Compound; Symmetry; System; Theory; Remark; Result
monoclinic ScOF; P21/c; (010) surface, 5.1 Å film; PBEsol; -; IP 3.86 eV
Al3Co2Cu; P4/mmm, no. 123; (101) face, slab thickness = 5.4 Å; r²SCAN; doubtful: the cells may be in different spin or electronic states, so their differences needn't come from the stated change; DOS within ~0.2 eV of E_F 0.320 states/eV per atom
In5Ga3Te8; I4/mmm; neutral H interstitial, 32-atom cell; r²SCAN; -; DOS within ~0.4 eV of E_F 0.364 states/eV per atom
CaCs2S2Se2Zn2; C2/m, no. 12; -; PET-OMAD-S+D3(BJ) (machine-learned potential); -; "Voigt–Reuss–Hill shear modulus 22.11 GPa; E_VRH 54.45 GPa; maximum phonon frequency at Γ (simulation cell) 275.6 cm^-1; excess enthalpy over a mechanical mixture of C2/m Cs2CaZn2S4 and C2/m Cs2CaZn2Se4 9.499 meV/atom; ν_H 0.231; speed of sound (longitudinal, polycrystalline) 3.636 km s⁻¹"
SeTa3Te5; Cm, no. 8; -; MACE-MPA-0 (machine-learned potential); doubtful: it includes the strain energy of another functional's geometry; formation energy from the elements -0.46 eV/atom
SrSnO3; Imma; -; SevenNet-l3i5 (machine-learned potential); -; formation energy from the elements -2.21 eV/atom
thallium(I) phosphate; P63, no. 173; As on the P site, substitution level 1/4; SevenNet-l3i5 (machine-learned potential); -; substitutional energy 3.75 eV
AlPt3; Pm-3m, no. 221; Rh on the Al site, substitution level 1/8; r2SCAN-L; doubtful: it includes the strain energy of another functional's geometry; substitutional energy 3.15 eV
Na2TiGeO5; P4/nmm; Sb substituting for Ge, 1 in 4; optB86b-vdW; doubtful: it includes the strain energy of another functional's geometry; substitutional energy 2.46 eV
Li3Nb4O12Sr; Im-3, no. 204; -; r²SCAN; -; DOS within ~0.4 eV of E_F 0.148 states/eV per atom
Al5In2P3Sb4; R3m, no. 160; -; r2SCAN+D3(BJ); -; formation energy from the elements -0.30 eV/atom
HfInPd6; P4/mmm, no. 123; neutral Pd on the Hf site, relative to the pure elements, supercell of 32 atoms; PBEsol+SOC; -; E_f 4.17 eV
Co5Pd; P4/mmm, no. 123; (110) face, slab thickness = 7.2 Å; MS-B86bl; doubtful: it includes the strain energy of another functional's geometry; surface energy 2.11 J/m^2
CoFeNi3; Cmcm, no. 63; (001) face, slab thickness = 5.2 Å; r²SCAN; -; net magnetic moment μ 1.45 Bohr magnetons per atom
Ca2Ni12P7; P-6; Mg substituting for Ca (15-fold site), 1 in 4; r2SCAN+SOC; -; substitutional energy 1.41 eV
S3SeTaW; P1, no. 1; -; r2SCAN+D3(BJ); -; DOS within ~0.4 eV of E_F 0.412 states/eV per atom